DFT results

4H-carborundum, N replacing C neighboring Ti replacing Si (NC–TiSi), 4H host, C-sublattice h site and Si-sublattice k site, 0 charge state, spin-1/2, near-Cs symmetry; DD-PBE0 on HSE06 geometries; spin population summed over all C atoms 0.05 electrons; spin population summed over all N atoms 0.03 electrons; spin population summed over all Si atoms 0.10 electrons; spin population summed over all Ti atoms 0.81 electrons